First-principles data

[r2SCAN] β-Ga2O3, Sc_Ga defect, octahedral Ga site, neutral charge state: distance from Sc to O (the 3 nearest O) = 2.04 Å, stretching force constant between Sc and O (the 3 nearest O) = 7.3 eV/Å², distance from Sc to O (the 4th nearest O) = 2.13 Å, stretching force constant between Sc and O (the 4th nearest O) = 4.2 eV/Å², distance from Sc to O (the 5th to 6th nearest O) = 2.18 Å, stretching force constant between Sc and O (the 5th to 6th nearest O) = 2.7 eV/Å²